According to PBEsol ΔSCF on r2SCAN+rVV10 geometries, an S atom (in F2S; bonded to 2 F, and to Ni of the surface) of reacted SF4 (split into F2S (on Ni) and 2 × F (on Si)) on bare (010) surface of NiSi (space group Pnma, b < a and b < c) (adsorption density 0.89 nm⁻²) (remark: its lab check passed, but had no case like this; the thin slab distorts; the surface is metastable, as it has a lower form; other products may be lower) has an E<sub>B</sub>(S 2p3/2) (E<sub>F</sub> = 0, calibrated to one experimental line) of 164.82 eV.

According to HSE06 ΔSCF on r2SCAN+rVV10 geometries, a surface S atom (bonded to H and Zn, and to Mo of the adsorbate; accepting an H bond from S, donating an H bond to S; 0.1 Å below the adsorbate-free surface's top heavy atom) beside intact adsorbed MoO2Cl2 on sphalerite-type ZnS(110) with one H<sub>2</sub>S for each top-layer Zn, one third of them dissociated into SH and H (adsorption density 0.82 nm⁻²) (remark: its lab check passed, but had no case like this; the surface is metastable, as it has a lower form) has a S 2p3/2 core ionization energy (relative to the vacuum level of the surface with no adsorbate, calibrated using one experimental peak) of 167.30 eV and a S 2p3/2 relative binding energy (substrate line set to zero) of 0.93 eV.